Task: estimate the HSE12s result for monoclinic WTiSi2 in P2_1/m, no. 11.
Answer: density of states within about 0.2 eV of the Fermi energy 0.248 states/eV per atom

Q: What does DFT (PBEsol) give for rhombohedral Sr4P2HBr in R-3m, no. 166?
A: The cell volume per atom is 27.9 Å^3/atom.